Simulation summary

| Crystal | Case | Theory | Electron affinity [eV] |
|---|---|---|---|
| BeSiP2 | thin (11-20)-oriented layer, roughly 11 angstroms thick, using the ordered phase's crystallographic axes | DFT (PBEsol) | 5.15 |